Computed values

Calculations on Nb6NiGa2 [P-62m, hexagonal] with r2SCAN meta-GGA yield a ρλ figure of merit along the worst transport axis of 32.4 ×10⁻¹⁶ Ω m².
Calculations on Zn15Ga [P-6m2] with r2SCAN meta-GGA yield a ρλ figure of merit along the worst transport axis of 12.7 ×10⁻¹⁶ Ω m².
Calculations on ZrTi2Ni2Pd2As4 [Pm, monoclinic] with r2SCAN meta-GGA yield a ρλ figure of merit along the worst transport axis of 172 ×10⁻¹⁶ Ω m².
Calculations on YCu2In3 [P6/mmm] with r2SCAN meta-GGA yield a ρλ figure of merit along the worst transport axis of 22.8 ×10⁻¹⁶ Ω m².
With r2SCAN meta-GGA, we obtain for La6ZnAl5 [Cmmm, orthorhombic] a ρλ figure of merit along the worst transport axis of 28.9 ×10⁻¹⁶ Ω m².
With r2SCAN meta-GGA, we obtain for Mg6RhSb2 [P-62m, hexagonal] a ρλ figure of merit along the worst transport axis of 19.2 ×10⁻¹⁶ Ω m².
With r2SCAN meta-GGA, we obtain for Mg3Ni4Sn2 [P-3m1] a ρλ figure of merit along the worst transport axis of 21.0 ×10⁻¹⁶ Ω m².
With r2SCAN meta-GGA, we obtain for Sr2MgRh4P3 [P-4m2] a ρλ figure of merit along the worst transport axis of 22.0 ×10⁻¹⁶ Ω m².
With r2SCAN meta-GGA, we obtain for Ag6Au2Zn [C2/m, monoclinic] a ρλ figure of merit along the worst transport axis of 11.8 ×10⁻¹⁶ Ω m².
Calculations on Ti3S4 [C2/m, monoclinic] with r2SCAN meta-GGA yield a ρλ figure of merit along the worst transport axis of 34.7 ×10⁻¹⁶ Ω m² and a spin polarization P of the electric current of -15 %.
With r2SCAN meta-GGA, we obtain for Ta5VMn4 [P4/mmm] a ρλ figure of merit along the worst transport axis of 22.6 ×10⁻¹⁶ Ω m².
Calculations on Zr2CuGeSi3 [Cmcm] with r2SCAN meta-GGA yield a ρλ figure of merit along the worst transport axis of 51.6 ×10⁻¹⁶ Ω m².
Calculations on Nb5Mo4Zn [P4/mmm, tetragonal] with r2SCAN meta-GGA yield a ρλ figure of merit along the worst transport axis of 25.6 ×10⁻¹⁶ Ω m².
Calculations on Hf2Co3Pt3 [Pmmm, orthorhombic] with r2SCAN meta-GGA yield a ρλ figure of merit along the worst transport axis of 52.4 ×10⁻¹⁶ Ω m² and a spin polarization P of the electric current of -28 %.
Calculations on Sr2Ag3Au [Cm, monoclinic] with r2SCAN meta-GGA yield a ρλ figure of merit along the worst transport axis of 25.3 ×10⁻¹⁶ Ω m².
With r2SCAN meta-GGA, we obtain for Sr7Ca3 [C2/m, monoclinic] a ρλ figure of merit along the worst transport axis of 74.4 ×10⁻¹⁶ Ω m².
Calculations on LuSn2 [Cmcm, orthorhombic] with r2SCAN meta-GGA yield a ρλ figure of merit along the worst transport axis of 19.0 ×10⁻¹⁶ Ω m².
With r2SCAN meta-GGA, we obtain for Co3Ir [Pmmm, orthorhombic] a ρλ figure of merit along the worst transport axis of 8.73 ×10⁻¹⁶ Ω m² and a spin polarization P of the electric current of 20 %.
Calculations on Y2W4Ni3C3 [C2/c] with r2SCAN meta-GGA yield a ρλ figure of merit along the worst transport axis of 26.8 ×10⁻¹⁶ Ω m² and a spin polarization P of the electric current of 19 %.
Calculations on Y4Te5Se [C2/m] with r2SCAN+rVV10 yield a ρλ figure of merit along the worst transport axis of 956 ×10⁻¹⁶ Ω m².
Calculations on CaAg3Al [P63/mmc, hexagonal] with r2SCAN meta-GGA yield a ρλ figure of merit along the worst transport axis of 20.6 ×10⁻¹⁶ Ω m².
With r2SCAN meta-GGA, we obtain for Y5FeAg2 [Pbam] a ρλ figure of merit along the worst transport axis of 49.6 ×10⁻¹⁶ Ω m².
Calculations on TaMnB3 [Cmcm, orthorhombic] with r2SCAN meta-GGA yield a ρλ figure of merit along the worst transport axis of 30.5 ×10⁻¹⁶ Ω m².
Calculations on Hf4WZn3 [P4/mmm, tetragonal] with r2SCAN meta-GGA yield a ρλ figure of merit along the worst transport axis of 49.9 ×10⁻¹⁶ Ω m².
Calculations on Mg2MnAl3 [Cmcm, orthorhombic] with r2SCAN meta-GGA yield a ρλ figure of merit along the worst transport axis of 39.8 ×10⁻¹⁶ Ω m².
With r2SCAN meta-GGA, we obtain for Pd2Cu3Au [Cmmm] a ρλ figure of merit along the worst transport axis of 13.2 ×10⁻¹⁶ Ω m².
Calculations on VRhAl5 [P4/mmm, tetragonal] with r2SCAN meta-GGA yield a ρλ figure of merit along the worst transport axis of 18.0 ×10⁻¹⁶ Ω m² and a spin polarization P of the electric current of -3 %.
Calculations on Y6N3SeS2 [C2/m, monoclinic] with r2SCAN meta-GGA yield a ρλ figure of merit along the worst transport axis of 25.9 ×10⁻¹⁶ Ω m².
With r2SCAN meta-GGA, we obtain for Sr2AuSn [P21/m, monoclinic] a ρλ figure of merit along the worst transport axis of 92.6 ×10⁻¹⁶ Ω m².
Calculations on SrIrGaAl3 [Pmma, orthorhombic] with r2SCAN meta-GGA yield a ρλ figure of merit along the worst transport axis of 32.3 ×10⁻¹⁶ Ω m².
Calculations on Hf4ZrMo [C2/m, monoclinic] with r2SCAN meta-GGA yield a ρλ figure of merit along the worst transport axis of 18.2 ×10⁻¹⁶ Ω m².
Calculations on ScFe10Si2 [Immm] with r2SCAN meta-GGA yield a ρλ figure of merit along the worst transport axis of 17.4 ×10⁻¹⁶ Ω m² and a spin polarization P of the electric current of 54 %.